First-principles data

Q: What does HSEsol give for Pb4CdSe2Te3 (C2/m) (at 1.5 GPa)?
A: The computed lowest direct bandgap is 1.188 eV.

Q: What does r2SCAN-L give for MoMg3N3 (Cmcm) (+0.8% equibiaxial strain in (001))?
A: The V/N is 11.5 Å³/atom.